Simulation summary

HSE06 run on m-zirconium oxide, Au at the Zr position (Au_Zr), charge +2, spin 1/2, about C1 symmetry, nucleus: O with 1 Au at 2.04 Å and 3 Zr at 2.19 to 2.42 Å, 2.71 Å from the atom with the most spin finished: principal ¹⁷O hyperfine value (smallest in size) = 0.13 MHz, principal ¹⁷O hyperfine value (middle in size) = 0.60 MHz, principal ¹⁷O hyperfine value (largest in size) = -13.0 MHz, core-polarization part of the isotropic ¹⁷O hyperfine coupling = 3.61 MHz
HSE06 run on quartz (silicon dioxide) [P3221, trigonal], Re at the Si position (Re_Si), charge 0, spin 1/2, about C2 symmetry, nucleus: O with 1 Si at 1.63 Å and 1 Re at 1.86 Å, 1.86 Å from the atom with the most spin, mean of 2 alike finished: principal ¹⁷O hyperfine value (smallest in size) = 7.81 MHz, principal ¹⁷O hyperfine value (middle in size) = 11.3 MHz, principal ¹⁷O hyperfine value (largest in size) = -17.3 MHz, core-polarization part of the isotropic ¹⁷O hyperfine coupling = 5.11 MHz
HSE06 run on alpha-Al2O3 [R-3c], Hf on Al's site next to Mg on Al's site, charge +1, spin 1/2, about C1 symmetry, nucleus: O with 4 Al at 1.89 to 2.07 Å, 2.37 Å from the atom with the most spin finished: principal ¹⁷O hyperfine value (smallest in size) = 11.8 MHz, principal ¹⁷O hyperfine value (middle in size) = 12.0 MHz, principal ¹⁷O hyperfine value (largest in size) = -138 MHz, core-polarization part of the isotropic ¹⁷O hyperfine coupling = 41.8 MHz
HSE06 run on monoclinic hafnium dioxide, O–W complex (O_i–W_Hf), charge -1, spin 1/2, about C1 symmetry, nucleus: O with 1 W at 1.96 Å and 3 Hf at 2.18 to 2.83 Å, 1.96 Å from the atom with the most spin finished: principal ¹⁷O hyperfine value (smallest in size) = 3.67 MHz, principal ¹⁷O hyperfine value (middle in size) = 6.43 MHz, principal ¹⁷O hyperfine value (largest in size) = -13.4 MHz, core-polarization part of the isotropic ¹⁷O hyperfine coupling = 2.31 MHz
HSE06 run on rutile stannic oxide, Mn at the Sn position (Mn_Sn), charge -1, spin 2, about C2h symmetry, nucleus: O with 2 Sn at 2.00 to 2.01 Å and 1 Mn at 2.12 Å, 2.12 Å from the atom with the most spin, mean of 2 alike finished: principal ¹⁷O hyperfine value (smallest in size) = -10.7 MHz, principal ¹⁷O hyperfine value (middle in size) = -12.3 MHz, principal ¹⁷O hyperfine value (largest in size) = -16.3 MHz, core-polarization part of the isotropic ¹⁷O hyperfine coupling = 1.22 MHz
HSE06 run on α-quartz germanium oxide [P3121, trigonal], Y–P complex (Y_Ge–P_Ge), charge +1, spin 1/2, about C1 symmetry, nucleus: O with 1 Ge at 1.81 Å and 1 Y at 2.48 Å, with the most spin (remark: a lower, rearranged state exists) finished: principal ¹⁷O hyperfine value (smallest in size) = 88.2 MHz, principal ¹⁷O hyperfine value (middle in size) = 91.6 MHz, principal ¹⁷O hyperfine value (largest in size) = -317 MHz, core-polarization part of the isotropic ¹⁷O hyperfine coupling = 115 MHz
HSE06 run on bixbyite indium sesquioxide [Ia-3, cubic], vacancy–N complex (V_In–N_O), charge 0, spin 1, on the In site with 6 O at a mean 2.19 Å, about C1 symmetry, nucleus: O with 4 In at 2.17 to 2.22 Å, 2.91 Å from the atom with the most spin finished: principal ¹⁷O hyperfine value (smallest in size) = -4.68 MHz, principal ¹⁷O hyperfine value (middle in size) = -6.46 MHz, principal ¹⁷O hyperfine value (largest in size) = -10.3 MHz, core-polarization part of the isotropic ¹⁷O hyperfine coupling = 1.77 MHz
HSE06 run on cubic yttrium(III) oxide, N–Ge complex (N_O–Ge_Y), charge -1, spin 1/2, on the Y site with 6 O at a mean 2.28 Å, about C1 symmetry, nucleus: O with 1 Ge at 1.91 Å and 3 Y at 2.32 to 2.40 Å, 1.91 Å from the atom with the most spin (remark: this charge is never the stable one) finished: principal ¹⁷O hyperfine value (smallest in size) = -46.8 MHz, principal ¹⁷O hyperfine value (middle in size) = -47.0 MHz, principal ¹⁷O hyperfine value (largest in size) = -84.3 MHz, core-polarization part of the isotropic ¹⁷O hyperfine coupling = 9.26 MHz
HSE06 run on ZnO (zinc(II) oxide), N–Cu complex (N_O–Cu_Zn), charge +3, spin 1/2, about Cs symmetry, nucleus: O with 1 Cu at 1.81 Å and 3 Zn at 1.96 to 2.02 Å, 2.84 Å from the atom with the most spin, mean of 2 alike (remark: may be spin-contaminated) finished: principal ¹⁷O hyperfine value (smallest in size) = -1.96 MHz, principal ¹⁷O hyperfine value (middle in size) = -2.26 MHz, principal ¹⁷O hyperfine value (largest in size) = 23.1 MHz, core-polarization part of the isotropic ¹⁷O hyperfine coupling = -6.85 MHz
HSE06 run on MgO (magnesia), vacancy–B complex (V_O–B_Mg), charge 0, spin 1/2, about Cs symmetry, nucleus: O with 6 Mg at 2.05 to 2.12 Å, 4.18 Å from the atom with the most spin, mean of 2 alike finished: principal ¹⁷O hyperfine value (smallest in size) = -19.9 MHz, principal ¹⁷O hyperfine value (middle in size) = -20.0 MHz, principal ¹⁷O hyperfine value (largest in size) = -26.6 MHz, core-polarization part of the isotropic ¹⁷O hyperfine coupling = 1.37 MHz
HSE06 run on anatase (titania), Mg–F complex (Mg_Ti–F_O), charge 0, spin 1/2, about C2v symmetry, nucleus: O with 3 Ti at 1.92 to 2.00 Å, 2.7 Å from the atom with the most spin, mean of 4 alike (remark: this charge is never the stable one) finished: principal ¹⁷O hyperfine value (smallest in size) = -2.82 MHz, principal ¹⁷O hyperfine value (middle in size) = -2.99 MHz, principal ¹⁷O hyperfine value (largest in size) = -21.7 MHz, core-polarization part of the isotropic ¹⁷O hyperfine coupling = 5.15 MHz
HSE06 run on β-gallia [C2/m, monoclinic], Ti–Li complex (Ti_Ga–Li_Ga), charge +2, spin 3/2, on the Ga site with 4 O at a mean 1.84 Å and the Ga site with 6 O at a mean 2.00 Å, about Cs symmetry, nucleus: O with 1 Li at 1.93 Å and 2 Ga at 2.03 Å, with the most spin (remark: the ground state is unsure) finished: principal ¹⁷O hyperfine value (smallest in size) = 28.4 MHz, principal ¹⁷O hyperfine value (middle in size) = 28.5 MHz, principal ¹⁷O hyperfine value (largest in size) = -106 MHz, core-polarization part of the isotropic ¹⁷O hyperfine coupling = 38.7 MHz
HSE06 run on hexagonal lanthanum(III) oxide [P-3m1, trigonal], N–Hf complex (N_O–Hf_La), charge +1, spin 1/2, on the O site with 6 La at a mean 2.73 Å, about C1 symmetry, nucleus: O with 4 La at 2.36 to 2.48 Å, 4.88 Å from the atom with the most spin (remark: this charge is never the stable one) finished: principal ¹⁷O hyperfine value (smallest in size) = -2.69 MHz, principal ¹⁷O hyperfine value (middle in size) = -2.72 MHz, principal ¹⁷O hyperfine value (largest in size) = -8.78 MHz, core-polarization part of the isotropic ¹⁷O hyperfine coupling = 1.64 MHz
HSE06 run on HfZrO4 (HZO) [Pc, monoclinic], W–Al complex (W_Hf–Al_Zr), polar orthorhombic phase, Hf and Zr in alternate (001) planes, charge -3, spin 1, about C1 symmetry, nucleus: O with 1 Al at 1.83 Å, 1 W at 2.09 Å and 1 Zr at 2.12 Å, 2.09 Å from the atom with the most spin finished: principal ¹⁷O hyperfine value (smallest in size) = 3.79 MHz, principal ¹⁷O hyperfine value (middle in size) = -4.26 MHz, principal ¹⁷O hyperfine value (largest in size) = -13.9 MHz, core-polarization part of the isotropic ¹⁷O hyperfine coupling = 4.10 MHz